[DFT-HSE06] Au6Pd2Sn3Sb in Pmm2, on the lattice of Ni6Pd2Sn3Sb: theoretical bandgap energy = 0.00 eV